Ni<sub>3</sub>Ag<sub>3</sub>Sn<sub>2</sub> [#25], neutral Ni on the Sn site (site 2 of 2), 32-atom supercell; r2SCAN; average outward breathing displacement of the defect's nearest neighbours -0.069 Å; largest atomic shift in the host crystal 0.247 Å
PH<sub>4</sub>Br [#129], neutral native H interstitial, 48-atom supercell; HSE06+D3(BJ) (remark: doubtful: differences from other cells or methods may come from unequal k-meshes, smearings or other settings); maximum spin magnetic moment on a single atom 0.311 μB
MgSc2Au4In [R-3m], (11-20) surface, 11.7 Å film; r2SCAN; density of electronic states g(E) within roughly 0.2 eV on either side of the Fermi level 0.507 states/eV per atom
Rb<sub>2</sub>NaIrBr<sub>6</sub> (10-10) [#164], 12.7 Å thin film; PBEsol; ionisation energy 4.81 eV
face-centered cubic Ir, substitutional Ag atom, with 1.85% silver; HSE06; density of electronic states g(E) within roughly 0.4 eV on either side of the Fermi level 0.702 states/eV per atom
Hf<sub>2</sub>Ta<sub>2</sub>C<sub>3</sub>N [#47]; PBEsol; density of electronic states g(E) within roughly 0.4 eV on either side of the Fermi level 0.236 states/eV per atom
Ni2Sn3 [P63/mmc]; PBEsol; density of electronic states g(E) within roughly 0.2 eV on either side of the Fermi level 0.340 states/eV per atom; isotropic shear modulus μ (Hill approximation) 52.40 GPa; E<sub>VRH</sub> 135.5 GPa; C11 169.0 GPa; C12 87.64 GPa; C13 71.09 GPa
Cu<sub>6</sub>Zn<sub>5</sub>Ge (001) [#10], 6.4 Å thin film; LDA; electron work function 5.03 eV